We ran rev-vdW-DF2 on Nb in place of one Si atom 4.6 Å below the Si-terminated NiSi2(111) surface and found that its h_Nb above the clean-surface top atomic plane is -4.56 angstrom, its shift of Nb from its lattice site is 0.06 angstrom, its distance from the niobium atom to its nearest nickel neighbor is 2.45 angstrom, its distance from the niobium atom to its nearest silicon neighbor is 2.72 angstrom, its q_Bader(Nb) is 1.07 e and its largest shift in a host atom's position is 0.23 angstrom.